| Compound | Symmetry | System | Theory | Volume change [%] |
|---|---|---|---|---|
| ordered Ga0.5Al0.5P | P3m1, no. 156 | at 2 GPa | DFT (PBEsol) | -2.183 |
| CuAlI3Br | Cm, no. 8 | at 0.5 GPa | PBE+D3(BJ) | -2.533 |
| Pb3AsPO8 | R3m, no. 160 | at 8 GPa | DFT-LDA | -6.557 |
| ordered Cd0.25Zn0.75Se0.25Te0.75 | P3m1, no. 156 | at 1.5 GPa | DFT (PBEsol) | -2.821 |
| Ta2Nb2CN3 | P4/mmm, no. 123 | at 8 GPa | r2SCAN meta-GGA | -2.253 |
| Sb2B3N5 | R3m, no. 160 | at 2.5 GPa | DFT (PBEsol) | -1.390 |
| Ti2Fe4SnC | P4/mmm, no. 123 | at 2.5 GPa | DFT-LDA | -0.983 |
| Zn3InGaO6 | R3m | at 12 GPa | DFT (PBEsol) | -6.286 |
| In2Ga3PAs4 | R3m | at 6 GPa | DFT (PBEsol) | -7.470 |
| In6GaSbAs6 | R3m, no. 160 | at 0.5 GPa | r2SCAN meta-GGA | -0.865 |
| Ba2BiTaO6 | P4/mmm, no. 123 | at 7.5 GPa | r2SCAN meta-GGA | -5.031 |
| PbZnSiS4 | R3m, no. 160 | at 1.5 GPa | PBE+D3(BJ) | -4.505 |
| Sr2TiRuO6 | P4/mmm, no. 123 | at 3 GPa | r2SCAN meta-GGA | -1.514 |
| beta-Fe2PO5 | I41/amd | at 2.5 GPa | r2SCAN meta-GGA | -1.365 |
| hcp elemental ruthenium | - | at 6 GPa | DFT (PBEsol) | -1.637 |
| zinc silicon nitride (ZnSiN2) | R3m, no. 160 | at 3 GPa | PBE+D3(BJ) | -1.586 |